First-principles data

GGA-PBE run on RbO3Cl in R3m, +1.6% uniaxial strain along [1-100], other dimensions held finished: computed band-gap energy = 5.36 eV
WC run on ordered KTa0.5Nb0.5O3 in Fm-3m finished: computed smallest direct gap = 1.799 eV
GGA-PBE run on PtCu3Sn4 in P2/m, -2% biaxial strain in the (010) plane finished: length of lattice vector a = 5.115 angstrom, b-axis length = 4.316 angstrom, length of lattice vector c = 7.047 angstrom, crystal density = 9.184 g/cm³, average nearest-neighbor distance = 2.633 angstrom, shortest center-to-vertex distance in the Sn coordination polyhedron = 2.699 angstrom
GLLB-SC run on SnO2 in C2/c finished: effective mass of electrons = 0.35 m_e [observed: SnO2 (P42/mnm): electron mass 0.3 m_e (density-of-states)]
r2SCAN meta-GGA run on AlBN2 in R3m, +2% biaxial strain in the (0001) plane, other dimensions held finished: effective mass of electrons = 0.42 m_e
GGA-PBEsol run on NbAg in Cmmm finished: bulk modulus = 157 GPa
GGA-PBE run on PdAuSn2 in P-3m1, +1.5% uniaxial strain along [0001], other dimensions held finished: average DOS within approximately ±0.2 eV of the Fermi level = 0.384 states/eV per atom, average band velocity magnitude at E_F = 8.783 10⁵ m/s, total energy per atom referenced to zero strain = 2.230 meV atom⁻¹, uniaxial tensile stress (negative in compression) = 1.886 GPa
GGA-PBE run on Ga4Al2P3Sb3 in P-4m2 finished: E_f = -0.25 eV/atom
DFT-LDA run on rubidium lead iodide in Pm-3m, at 2 GPa finished: length of lattice vector a = 5.957 angstrom, crystal density = 5.289 g/cm³, average nearest-neighbor distance = 3.225 angstrom, average Rb-site bond length (12 nearest neighbors) = 4.212 angstrom
GGA-PBEsol run on ThCo3 in R-3m, +1% biaxial strain in the (0001) plane finished: length of lattice vector a = 4.938 angstrom, length of lattice vector c = 24.27 angstrom, crystal density = 11.92 g/cm³, average nearest-neighbor distance = 2.522 angstrom, shortest center-to-vertex distance in the Th coordination polyhedron = 2.844 angstrom, longest Th bond length in the first coordination shell = 3.353 angstrom [observed: unstrained ThCo3 (rhombohedral, R-3m): a = 5.03, c = 24.54 Å]
GFN1-xTB (tight binding) run on ordered Ga0.75Al0.25N in P-43m, +0.5% uniaxial strain along [111] finished: atomic volume = 12.8 A^3/atom
PET-MAD-S 1.6 (machine-learned potential) run on MgAl in P4/mmm finished: polycrystalline shear modulus in the Voigt-Reuss-Hill approximation = 36.39 GPa, VRH Young's modulus = 89.66 GPa, elastic stiffness coefficient c11 = 108.9 GPa, elastic stiffness coefficient c12 = 26.72 GPa, elastic stiffness coefficient c13 = 31.23 GPa, elastic stiffness coefficient c33 = 105.3 GPa
GGA-PBEsol run on Mg6CdZnO8 in P4/mmm, +2% uniaxial strain along [001] finished: length of lattice vector a = 4.302 angstrom, length of lattice vector c = 8.752 angstrom, crystal density = 4.630 g/cm³, average nearest-neighbor distance = 2.123 angstrom, shortest center-to-vertex distance in the O coordination polyhedron = 2.054 angstrom, longest O bond length in the first coordination shell = 2.323 angstrom
r2SCAN meta-GGA run on Fe7Co in Im-3m, +2% biaxial strain in the (001) plane finished: crystal density = 7.971 g/cm³, average nearest-neighbor distance = 2.479 angstrom, shortest center-to-vertex distance in the Fe coordination polyhedron = 2.479 angstrom, longest Fe bond length in the first coordination shell = 2.479 angstrom, relative change in the (001) interplanar spacing = -2.584 %
MACE-MPA-0 (machine-learned potential) run on Sr2GaSbO6 in P4/mmm finished: frequency of the lowest Γ-point optical mode (negative values denote imaginary frequencies) = 81.18 cm-1
AM05 run on Mn3Fe3Sn2 in P-6m2, +1.5% biaxial strain in the (0001) plane finished: average DOS within approximately ±0.2 eV of the Fermi level = 0.969 states/eV per atom, spin polarization near the Fermi level = -4.29 %, largest atomic spin magnetic moment = 2.096 Bohr magnetons